Calculated properties

A defect pair of a substitutional B impurity at the Mg site and a substitutional B impurity at the Mg site in MgO (magnesium monoxide) (#225) (charge state 0) was studied in DFT (r2SCAN) (remark: such values missed their lab check, which had only other elements; the frozen core may make Mg's shifts 10 to 20% too large), where its ΔEB(Mg 2p) relative to the perfect crystal (initial state, mean of 2 atoms 2.7 Å from the defect centre) equals -0.15 eV and its ΔEB(Mg 2p) relative to the perfect crystal (initial state, mean of 2 atoms 3.3 Å from the defect centre) equals -0.17 eV.
Within r2SCAN+rVV10, the band of the O-H stretch of OH bonded to Si (one mode per cell) at the reacting site after the step O-H* + Hf(OiPr)4 → O-Hf(OiPr)3* + iPrOH on α-cristobalite SiO2(101) with 4.9 single silanols per nm² (1.6 nm² cell) (remark: such values missed their lab check in r2SCAN+rVV10; the product may have lower forms) is found to have a harmonic wavenumber of 3812 cm^-1, a band position with Morse anharmonic correction of 3626 cm^-1 and a harmonic band position after H → D exchange of 2776 cm^-1.
Within r2SCAN on r2SCAN+rVV10 geometries, 2H-MoSe2 (space group P63/mmc) with N replacing 1% of the Se atoms (3.2×10²⁰ cm⁻³) (bulk layered host at its undoped r2SCAN+rVV10 lattice constants, regularly spaced neutral dopants, without spin-orbit effects) (remark: not checked against measurements; its carriers are neither clearly free nor bound) is found to have an Ec(0.25 of K→H) − E_CBM in the undoped host of 0.179 eV, a change on doping in the energy of the conduction valley at 0.25 of the way from K to H relative to the band edge of -0.051 eV and an energy separation of the K valence valley below the VBM in the pristine host of 0.322 eV.
Within PBEsol on r2SCAN geometries, interstitial Pd in TaN (P-62m) (remark: not checked against measurements; may not be converged with the cell's size; it pushes an atom of N off its site) is found to have an E_sol(Pd) vs. bulk Pd of 7.57 eV.
Within rev-vdW-DF2, a subsurface N interstitial in Ti5Si3(0001) (Si/Ti termination) (5 N* per cell, areal density 10.4 nm⁻², weakest-binding one moved to its minimum-energy site 2.15–4.3 Å under the surface, other N* staying adsorbed) (remark: metastable, as a structure with one of the layer's atoms under the surface lies lower) is found to have a N z-coordinate relative to the top atoms of the clean slab (positive towards vacuum) of -3.88 Å, a r(N–nearest Ti) of 2.09 Å, a distance between N and its nearest N neighbour in the adsorbed layer of 5.09 Å and a q_Bader(N) of -1.70 e.
Within ωB97X-D3(BJ), the gas-phase reaction SiH2Br2 + SiH4 ⟶ 2 SiH3Br is found to have a reaction entropy change ΔS at 298 K and a pressure of 1 bar of 10.6 J/(mol K) and a ΔZPE_rxn of 2.1 kJ/mol.
the reaction ScCl3* → ScCl2* + Cl* on Al/Sc-terminated Al3Sc(111) precovered with 5.2 C2H5 per nm² (1.16 nm² cell) was studied in harmonic transition-state theory on optB88-vdW//rev-vdW-DF2 (remark: the same calculation in rev-vdW-DF2 missed its lab check on clean surfaces' barriers; the saddle has no imaginary mode on a rigid slab; the layer rearranges into a higher form than its reference, and a lower one may exist; getting through the layer probably has a higher barrier; may be too fast, as any rise to the separated fragments isn't counted), where its 200 °C forward rate constant, log10(k/s⁻¹) equals 4.3, its 300 °C forward rate constant, log10(k/s⁻¹) equals 5.6, its 400 °C forward rate constant, log10(k/s⁻¹) equals 6.5 and its log10 of the probability of reaction per impinging gas molecule at 300 °C, provided the layer does not block it equals -0.2.
the reaction Ti(CH3CH(CH3)O)* → Ti(CH3CH(CH2)O)* + H* on Si/Ti-terminated C54-TiSi2(131) (axes a < b < c) was studied in r2SCAN+rVV10//rev-vdW-DF2 (remark: the same calculation in rev-vdW-DF2 missed its lab check; the barrier may be too low, as DFT didn't follow the whole path), where its forward barrier Ea,fwd, referenced to the adsorbed reactant equals 0.62 eV.